Computed values

When orthorhombic Ac2AgS (Cmcm) is calculated with r²SCAN+rVV10, the modulus of rigidity is 25 GPa and the modulus of elasticity is 66 GPa.

When monoclinic Bi3AsSe3 (P21/m) is calculated with r²SCAN+rVV10, the modulus of rigidity is 16 GPa and the modulus of elasticity is 40 GPa.

When Sc5Hf2Ta3Os10 (I4/mmm) is calculated with DFT (r2SCAN), the modulus of rigidity is 125 GPa and the modulus of elasticity is 317 GPa.

When orthorhombic Rb4Ta5W10N20 (Amm2) is calculated with r²SCAN+rVV10, the modulus of rigidity is 100 GPa and the modulus of elasticity is 261 GPa.

We ran DFT (r2SCAN) on Al2TaV3O13 (C2/m) and found that its modulus of rigidity is 65 GPa and its modulus of elasticity is 166 GPa.

We ran r²SCAN+U on monoclinic Mg3Mo3O8 (P21) and found that its modulus of rigidity is 54 GPa and its modulus of elasticity is 144 GPa.

We ran r²SCAN+rVV10 on orthorhombic CuInZrS3 (Cmcm) and found that its modulus of rigidity is 28 GPa and its modulus of elasticity is 70 GPa.

When cubic NaLa3GeTe3 (I4132) is calculated with r²SCAN+rVV10, the modulus of rigidity is 27 GPa and the modulus of elasticity is 68 GPa.

When rhombohedral ScHf6Pt7Ge7 (R3) is calculated with DFT (r2SCAN), the modulus of rigidity is 50 GPa and the modulus of elasticity is 136 GPa.

We ran DFT (r2SCAN) on Ce15BiO32 (Im-3m) and found that its modulus of rigidity is 75 GPa and its modulus of elasticity is 200 GPa.

We ran r²SCAN+rVV10 on cubic Pt9Si2As6 (Fm-3m) and found that its modulus of rigidity is 24 GPa and its modulus of elasticity is 69 GPa.

We ran DFT (r2SCAN) on monoclinic K3Bi2V3O12 (C2/c) and found that its modulus of rigidity is 26 GPa and its modulus of elasticity is 65 GPa.

When LuTiO3 (Cc) is calculated with DFT (r2SCAN), the modulus of rigidity is 84 GPa and the modulus of elasticity is 217 GPa.

When LaSc(BO3)2 (P21) is calculated with DFT (r2SCAN), the modulus of rigidity is 52 GPa and the modulus of elasticity is 136 GPa.

When tetragonal RbNi12Cu3Zn7Te2 (P4/mmm) is calculated with DFT (r2SCAN), the modulus of rigidity is 38 GPa and the modulus of elasticity is 99 GPa.

We ran r²SCAN+rVV10 on Rb2Sb3 (Fmmm) and found that its modulus of rigidity is 6 GPa and its modulus of elasticity is 16 GPa.